{"formula": "ScLi3B2O6", "sg": "P2_1/c, No. 14", "case": "zinc substitutional on boron, 1/8 substitution", "xc": "DFT (r2SCAN)", "M_tot per cell [μ_B]": 1, "highest spin moment of any atom [μ_B]": 0.335}
{"formula": "3R-gallium(II) selenide", "case": "In atom occupying a Se lattice site (In_{Se}) (site 2 of 2), 1 in 14", "xc": "rVV10", "remark": "doubtful", "M_tot per cell [μ_B]": 0.396, "highest spin moment of any atom [μ_B]": 0.037}
{"formula": "orthorhombic Ag3PSe4", "sg": "Pmn21", "case": "Fe atom occupying a P lattice site (Fe_{P}), 1 in 4", "xc": "HLE17", "M_tot per cell [μ_B]": 3.004, "highest spin moment of any atom [μ_B]": 3.136}
{"formula": "BiSb3S3Te3", "case": "Sn atom occupying a Bi lattice site (Sn_{Bi}) in a sheet, 1 in 4", "xc": "MS0", "remark": "doubtful", "M_tot per cell [μ_B]": 0.500, "highest spin moment of any atom [μ_B]": 0.088}